{"formula": "TiBe3O", "sg": "P3", "xc": "r2SCAN meta-GGA", "formation energy [eV per atom]": -1.3}
{"formula": "Cd3Cr9S15Te", "sg": "P1", "xc": "r2SCAN meta-GGA", "formation energy [eV per atom]": -1.0}
{"formula": "CuHf2Si3", "sg": "Amm2", "xc": "r2SCAN meta-GGA", "formation energy [eV per atom]": -0.4}
{"formula": "YCo3Si", "sg": "R-3m", "xc": "r2SCAN meta-GGA", "formation energy [eV per atom]": -0.3}
{"formula": "Al8Fe3Mo", "sg": "P4/mmm", "xc": "r2SCAN meta-GGA", "formation energy [eV per atom]": -0.2}
{"formula": "AuF3Zn", "sg": "P42/mmc", "xc": "r2SCAN meta-GGA", "formation energy [eV per atom]": -1.7}
{"formula": "AgAs15O40", "sg": "C2", "xc": "r2SCAN meta-GGA", "formation energy [eV per atom]": -1.1}
{"formula": "CuMoNi2", "sg": "Pmmm", "xc": "r2SCAN meta-GGA", "formation energy [eV per atom]": 0.0}
{"formula": "Fe2CoIr3", "sg": "Cmmm", "xc": "r2SCAN meta-GGA", "formation energy [eV per atom]": -0.1}
{"formula": "MgMn2Ga", "sg": "I4/mmm", "xc": "r2SCAN meta-GGA", "formation energy [eV per atom]": -0.1}
{"formula": "Ge3In2N4", "sg": "R-3m", "xc": "r2SCAN meta-GGA", "formation energy [eV per atom]": 0.1}
{"formula": "O6TbVZr", "sg": "P2/c", "xc": "r2SCAN meta-GGA", "formation energy [eV per atom]": -3.4}
{"formula": "Cs14(Te3)(PO4)4", "sg": "P1", "xc": "r2SCAN meta-GGA", "formation energy [eV per atom]": -2.1}
{"formula": "AlCa3Sb4Sc", "sg": "P21", "xc": "r2SCAN meta-GGA", "formation energy [eV per atom]": -0.9}
{"formula": "CdSn2As2", "sg": "P4/mmm", "xc": "r2SCAN+rVV10", "formation energy [eV per atom]": 0.1}
{"formula": "FeGa8Tb2", "sg": "P4/mmm", "xc": "r2SCAN meta-GGA", "formation energy [eV per atom]": -0.5}
{"formula": "Co3In7", "sg": "Im-3m", "xc": "r2SCAN meta-GGA", "formation energy [eV per atom]": 0.0}
{"formula": "Ag2GeHg2O5", "sg": "I41/amd", "xc": "r2SCAN+rVV10", "formation energy [eV per atom]": -0.6}
{"formula": "Bi2C", "sg": "P-3m1", "xc": "HSE06+D3", "formation energy [eV per atom]": 0.0}
{"formula": "SiSn5", "sg": "P2/m", "xc": "r2SCAN meta-GGA", "formation energy [eV per atom]": 0.1}
{"formula": "GeS6W2", "sg": "P-6m2", "xc": "r2SCAN+rVV10", "formation energy [eV per atom]": -0.5}
{"formula": "CoO6Sn2", "sg": "P-1", "xc": "r2SCAN+U+rVV10", "formation energy [eV per atom]": -1.6}
{"formula": "LaV3O6", "sg": "P212121", "xc": "r2SCAN+U", "formation energy [eV per atom]": -2.9}
{"formula": "Ge2SiSr2", "sg": "Cmcm", "xc": "r2SCAN meta-GGA", "formation energy [eV per atom]": -0.5}